| formula | system | functional | remark | log₁₀ of the Arrhenius prefactor for the surface reaction starting from the adsorbed state, in s⁻¹, at 250 °C | log10 of the surface reaction rate constant relative to the adsorbed state, k in s⁻¹, T = 250 °C |
|---|---|---|---|---|---|
| a-SiO2 (4.1 OH/nm²) | reaction [CH3O3S]* + HfCl4 → Cl* + [CH3O3S]HfCl3 at a full inhibitor layer of methanesulfonic acid (bound by MeSO3H + OH* → CH3SO3* + H2O; 3.4 per nm²), less one molecule per cell,, at a gas pressure of 10 Pa, in a 1.45 nm² simulation cell | transition-state theory on r2SCAN+rVV10 | not checked against measurements; an unconfirmed saddle; one patch of a glass that a learned potential made; the slab has a lower form; with estimated vibrations | 12.6 | 2.2 |
| a-Si3N4 substrate with 4.3 NH2 and 4.3 NH per nm² after the Mo(cht)(CO)3 precursor has reacted to give surface-bound Mo(cht)(CO)2 and free CO | reaction Mo(cht)(CO)2* + H2 → MoH(CO)2(cht·H)*, at a gas pressure of 10 Pa, in a 1.16 nm² simulation cell | transition-state theory on r2SCAN+rVV10 | not checked against measurements; a lower path may exist; its edge-sharing tetrahedra may be unusually reactive; one patch of a glass that a learned potential made; the slab has a lower form | 10.6 | -0.6 |